Task: estimate the PBE result for CaCoNiAs₂ in I4̄m2, tetragonal.
Answer: magnetic moment 0.2 μB/atom

Task: estimate the r²SCAN+rVV10 result for NaMnO2 in P-1 (at 4.5 GPa).
Answer: magnetic moment 0.0 μB/atom